crystal	system	method	shortest C-Mo distance (adsorbate C, surface Mo) [Å]	longest carbon-hydrogen bond length in the adsorbate [Å]
CH3 adsorbed on the Mo(321) surface precovered with 6.3 × 10^14 Br atoms/cm²	cell cross-section 1.11 nm^2	rev-vdW-DF2	2.28	1.11